Simulation summary

Ru2Ir9Co (P4/mmm), at 3 GPa by DFT (LDA) -> net magnetic moment 0.00 μB per atom
Sn2SbTeSe3 (C2) by v2-sregTM -> density of states within about 0.4 eV of the Fermi level 0.338 states/eV per atom
cadmium titanium nitride CdTiN2 (I-42d) by MACE-MPA-0 (machine-learned potential) -> shear modulus (Hill average) 47.07 GPa, Young's modulus (Hill average) 127.0 GPa, elastic constant C11 193.8 GPa, elastic constant C12 113.8 GPa, elastic constant C13 120.2 GPa, elastic constant C33 172.8 GPa
Ag-Cd-Sn compound Ag2Cd3Sn (C2/m) by DFT-PBEsol -> density of states within about 0.2 eV of the Fermi level 0.316 states/eV per atom
barium copper oxide BaCu2O3 (Cmmm) by rMS-RPBEl -> density of states within about 0.2 eV of the Fermi level 0.291 states/eV per atom
ordered Ge0.5Si0.5O2 (Fdd2), -1.5% axial strain in the [001] direction by DFT-r2SCAN -> energy relative to the unstrained cell 0.810 meV/atom, uniaxial stress, positive in tension -1.021 GPa
La4GeAsTe2 (P2/m) by DFT-HSE06 -> bulk modulus 61 GPa
Sr-Mn-Al compound SrMnAl6 (P4/mmm) by DFT (LDA) -> density of states within about 0.2 eV of the Fermi level 0.577 states/eV per atom, spin polarisation near the Fermi level -34.21 %, largest spin moment on one atom 2.113 μB, magnetocrystalline anisotropy (positive for an easy axis) -0.020 meV/atom, magnetocrystalline anisotropy per volume (positive for an easy axis) -0.168 MJ/m³, orbital moment of the most magnetic element 0.041 μB